crystal, symmetry, case, theory, remark, result
CaPtSi3, #107, "Ba_Ca center, substituted fraction x = 1/5", DFT-r2SCAN, -, density of electronic states g(E) within roughly 0.4 eV on either side of the Fermi level 0.277 states/eV per atom
Pd, #225, "Cu_Pd center, 12.5% Cu substitution", DFT-r2SCAN, -, density of electronic states g(E) within roughly 0.4 eV on either side of the Fermi level 1.233 states/eV per atom
Ru, Fm-3m, -, PBE+SOC, -, density of electronic states g(E) within roughly 0.4 eV on either side of the Fermi level 1.139 states/eV per atom
Ta3TiC4, #221, "neutral V_C center (next to 6 Ta), 32-atom simulation cell", DFT-PBE, -, density of electronic states g(E) within roughly 0.4 eV on either side of the Fermi level 0.325 states/eV per atom
ordered Hf0.5Ti0.5ZrNbN3, #38, -, revPBE, -, density of electronic states g(E) within roughly 0.4 eV on either side of the Fermi level 0.432 states/eV per atom
ZrN, #194, "B_N center, +0.8% biaxial strain in the (0001) plane, 1/18 doping", optB88-vdW, -, density of electronic states g(E) within roughly 0.4 eV on either side of the Fermi level 0.285 states/eV per atom
ordered Zr0.2Ti0.8N, #166, "neutral N_i center, 40-atom simulation cell", WC, -, density of electronic states g(E) within roughly 0.4 eV on either side of the Fermi level 0.376 states/eV per atom
TaWSSe3, P3m1, "Bi substituting for Ta, 1 in 4", DFT (LDA), -, density of electronic states g(E) within roughly 0.4 eV on either side of the Fermi level 0.237 states/eV per atom
Ba2Pd4BiAs3, #107, -, TPSS, -, density of electronic states g(E) within roughly 0.4 eV on either side of the Fermi level 0.574 states/eV per atom
NbW2MoS8, #156, -, DFT-r2SCAN, -, density of electronic states g(E) within roughly 0.4 eV on either side of the Fermi level 0.194 states/eV per atom
LuYIr6B2C2, #187, -, revPBE, -, density of electronic states g(E) within roughly 0.4 eV on either side of the Fermi level 0.377 states/eV per atom
KNa, Pm-3m, -, DFT-PBEsol, -, density of electronic states g(E) within roughly 0.4 eV on either side of the Fermi level 0.609 states/eV per atom
CoNiSi4, #123, "neutral V_Si center, 24-atom simulation cell", DFT-PBE, -, density of electronic states g(E) within roughly 0.4 eV on either side of the Fermi level 0.322 states/eV per atom
ordered Hf0.5Ti0.5Si, #8, "Ge_Si center (site 5 of 6), 12.5% Ge substitution", DFT-PBE, -, density of electronic states g(E) within roughly 0.4 eV on either side of the Fermi level 0.349 states/eV per atom
AuCuSnBi, #156, "Sb_Sn center, substituted fraction x = 1/9", PBE+D3, -, density of electronic states g(E) within roughly 0.4 eV on either side of the Fermi level 0.380 states/eV per atom
SiPb, #186, "Ge_Pb center, substituted fraction x = 1/18", DFT-PBE, -, density of electronic states g(E) within roughly 0.4 eV on either side of the Fermi level 0.136 states/eV per atom
D011 NiAl3, -, -, DFT-PBEsol, -, density of electronic states g(E) within roughly 0.4 eV on either side of the Fermi level 0.277 states/eV per atom
LaSbTe, #129, "neutral V_La center, 24-atom simulation cell", AM05, doubtful, density of electronic states g(E) within roughly 0.4 eV on either side of the Fermi level 0.476 states/eV per atom
P-Ti3AlC, -, "Pb_Al center, 14.3% Pb substitution", DFT-r2SCAN, -, density of electronic states g(E) within roughly 0.4 eV on either side of the Fermi level 0.699 states/eV per atom
cubic Mo4GaS8, -, -, DFT-PBEsol, doubtful, density of electronic states g(E) within roughly 0.4 eV on either side of the Fermi level 0.368 states/eV per atom; spin polarization near the Fermi level -13.37 %
TiCoNiSi6, #156, "neutral Co_Si center (next to 3 Co, 6 Si and 1 Ti), 36-atom simulation cell", DFT (LDA), -, density of electronic states g(E) within roughly 0.4 eV on either side of the Fermi level 0.406 states/eV per atom
CsCl-type AlPd, -, -, DFT-PBEsol, -, density of electronic states g(E) within roughly 0.4 eV on either side of the Fermi level 0.309 states/eV per atom
B2 AuMg, #221, -, DFT-PBE, -, density of electronic states g(E) within roughly 0.4 eV on either side of the Fermi level 0.287 states/eV per atom
milotaite (PdSbSe), -, -, DFT-PBEsol, -, density of electronic states g(E) within roughly 0.4 eV on either side of the Fermi level 0.400 states/eV per atom